Calculated properties

According to r2SCAN ΔSCF on r2SCAN+rVV10 geometries, a surface N atom (bonded to 3 Al, and to Si of the adsorbate; 0.2 Å above the adsorbate-free surface's top heavy atom) beside reacted SiMe3(NHSiMe3) (split into C5H16NSi2 (on Al and N) and CH3 (on Al)) on bare AlN(10-10) (coverage 0.59 per nm²) (remark: its lab check passed, but had no case like this; other products may be lower) has a core-level N 1s binding energy (from the vacuum level of the adsorbate-free surface, calibrated to one measured line) of 401.99 eV, a core-level N 1s binding-energy shift (relative to the substrate's own line) of 0.88 eV, an initial-state part of the N 1s shift (relative to the substrate's own line) of 0.72 eV and a final-state (screening) part of the N 1s shift (relative to the substrate's own line) of 0.16 eV.

According to r2SCAN ΔSCF on r2SCAN+rVV10 geometries, a surface N atom (bonded to N and 2 Si; 3.3 Å below the adsorbate-free surface's top heavy atom) beside adsorbed atomic O on amorphous Si3N4 terminated with 4.3 F and 4.3 NH per nm² (coverage 0.86 × 10¹⁴ cm⁻²) (remark: its lab check passed, but had no case like this; one small patch, and a learned potential made the glass; the surface is metastable, as it has a lower form; a bond of the surface opens) has a core-level N 1s binding energy (from the vacuum level of the adsorbate-free surface, calibrated to one measured line) of 404.08 eV, a core-level N 1s binding-energy shift (relative to the substrate's own line) of 1.26 eV, an initial-state part of the N 1s shift (relative to the substrate's own line) of 1.17 eV and a final-state (screening) part of the N 1s shift (relative to the substrate's own line) of 0.09 eV.

According to HSE06 ΔSCF on r2SCAN+rVV10 geometries, an N atom (bonded to H, and to O and 2 Hf of the surface) of intact adsorbed NH on a-HfO2 (6.7 OH/nm²) (coverage 0.84 × 10¹⁴ cm⁻²) (remark: its lab check passed, but had no case like this; one small patch, and a learned potential made the glass; a bond of the surface opens) has a core-level N 1s binding energy (from the vacuum level of the adsorbate-free surface, calibrated to one measured line) of 403.47 eV.